Simulation summary

1. bare W(100), one impact of a neutral 8 eV He atom, incident along the normal, on a line that passes 0.35 Å from W 1.5 Å below the top and 1.87 Å from W 3.1 Å below the top, slab at 0 K: r²SCAN molecular dynamics (remark: not checked against measurements; one trajectory, not a mean) final kinetic energy of the scattered He atom 7.12 eV, percentage of initial kinetic energy retained by the reflected helium 89.0 %, θf (scattered He, from normal) 21 °, angular deflection of the scattered helium from its initial direction 159 °